First-principles data

With r²SCAN, we obtain for Ca6CuAg2 (Immm) a resistivity times mean free path along worst axis of 25.9 ×10⁻¹⁶ Ω m².
With r²SCAN+rVV10, we obtain for C14H17NO3 (Cc) a mean electron mass of 10.00 electron masses.
With r²SCAN, we obtain for Ga8 La3 Zn3 (C2/m) a permittivity at 633 nm (ε1) of -4.7 and a permittivity at 633 nm (ε2) of 31.
Calculations on C9H6N2O2S (P-1) with r²SCAN+rVV10 yield an energy above hull of 225 meV/atom, a cohesive energy of 5.27 eV/atom and a density of 1.64 g/cm³.